Calculated properties

formula & symmetry & case & method & result \\
\hline
cubic InGe$_{63}$ & P-43m & no spin & r²SCAN & volume per atom 23.0 Å3/atom \\
ScZr2Sn & Cmcm & (010) surface & r²SCAN & E$_{vac}$ − E$_{F}$ 3.75 eV \\